Ni2Pd4Ge2Si (Pm) was studied in PBE, where its density equals 9.260 g cm⁻³, its average nearest-neighbor distance equals 2.413 Å, its unit-cell parameter a equals 6.450 Å, its cell length b equals 3.468 Å, its unit cell dimension c equals 6.491 Å and its lattice parameter β (conventional cell) equals 117.8 °.

Within AM05, GePb₂O₆ (C2) is found to have a computed band gap Eg of 0.30 eV.

Within PBEsol, ordered LiCa₂Zn₀.₅Cd₀.₅ (R3̄m) (+1.5% biaxial strain parallel to (0001)) is found to have a mean atomic volume of 27.4 Å³ per atom.

Within LDA, ordered HgCl₀.₅I₀.₅ (I4mm) (uniaxially strained by +3% along [110], zero transverse strain) (remark: without LO-TO splitting) is found to have a maximum zone-center phonon frequency (no LO-TO splitting) of 244 cm^-1.

ordered AlTe₀.₅Se₀.₅ (P6₃mc) was studied in rev-vdW-DF2 (remark: without LO-TO splitting), where its maximum zone-center phonon frequency (no LO-TO splitting) equals 435 cm^-1.

GeCoSi (F4̄3m) was studied in PBEsol, where its elastic stiffness c44 equals 60.74 GPa, its free-carrier plasma energy averaged over all directions equals 6.181 eV, its orientation-averaged ρλ product equals 8.755 10⁻¹⁶ Ω m², its polycrystalline Poisson's ratio ν (Hill average) equals 0.349, its longitudinal sound velocity vl (polycrystalline) equals 5.869 km s⁻¹ and its transverse acoustic velocity vT in polycrystalline form equals 2.823 km s⁻¹.

Within PBEsol, InScN2 (P3m1) (on the lattice of InAlN2) is found to have a lowest optical phonon frequency at Γ (imaginary shown as negative) of 79.75 cm^-1 and a relative permittivity εr (electronic contribution, averaged over directions) of 6.497.

Within rSCAN, Pb4SnS4Se (R3m) (-1.6% biaxial strain in the (11-20) plane) is found to have a computed min. direct gap of 0.367 eV.

Within HSE06, 1T-HfSe2 (P-3m1) (at 4 GPa) (remark: doubtful: the step to a band edge, which was taken from another method's bands, may not hold here) is found to have a computed band gap Eg of 0.49 eV. When HfSe2 (P-3m1) is measured, the band gap is 1.13 eV (n-type).

ordered Ge₀.₇₅Si₀.₂₅O₂ (P2) (biaxially strained by +1% in the (001) plane, cell otherwise fixed) was studied in r2SCAN, where its strain energy per atom equals 3.038 meV/atom and its direction-averaged in-plane stress σip (positive for tension) equals 6.055 GPa.

Within PBEsol, GaAlInP3 (P3m1) (P3m1 order with 50% unlike pairs) is found to have a relative energy vs. the P3m1 ordering with 33% heteroatomic pairs of -8.306 meV/atom.

Within LDA, TaWC (C2/m) (remark: doubtful: it includes the strain energy of another functional's geometry) is found to have a ΔHf of -0.36 eV/atom.

CdSnSiGeO₇ (P1) (+2% biaxial strain parallel to (001)) was studied in PBE0@PBE, where its computed band gap Eg equals 4.38 eV.

Within HSE06@PBE, ordered Sn₀.₅Si₀.₅O₂ (Cmmm) (shear strain of +2.25% between the [100] and [010] directions) is found to have a computed min. direct gap of 4.045 eV.

Within PET-MAD-S 1.6 (machine-learned potential), ordered Sc₀.₇₅In₀.₂₅N (C2/m) (-3% biaxial strain parallel to (001)) is found to have a mean atomic volume of 11.2 Å³ per atom.

SrPbZr₂O₆ (Pmm2) (7.5 GPa) was studied in MACE-MPA-0 (machine-learned potential), where its mean atomic volume equals 14.3 Å³ per atom.

W₂MoO₉ (Cmmm) was studied in PBEsol, where its mean atomic volume equals 14.9 Å³ per atom.

Within PBEsol+D3(BJ)-ATM, AsSbSe₃ (Pnma) is found to have a hole eff. mass (directional harmonic avg.) of 0.574 m0.

Within PBEsol, CeOSe (F4̄3m) (remark: doubtful) is found to have a me* of 3.89 m0.

Within r2SCAN, SnSi2Ge3 (Cc) is found to have a mean atomic volume of 23.5 Å³ per atom.

La2Y2Si3 (P-6m2) (at 3 GPa) was studied in r2SCAN, where its electronic density of states near the Fermi level (within about 0.2 eV) equals 0.912 states/eV per atom.

HfSi₂C₃ (P3m1) (in the GeSi₂C₃ lattice) was studied in PBE, where its average nearest-neighbor distance equals 1.768 Å and its mean distance d_avg of the 3 nearest atoms from the Hf site equals 2.006 Å.

Within PBEsol, Na4TiP2O9 (Cmme) (+1% uniaxial strain along [001]) is found to have a computed band gap Eg of 2.91 eV.

Within mBJ, Sc2GeSiO7 (Cm) (remark: doubtful) is found to have a hole eff. mass (directional harmonic avg.) of 3.687 m0.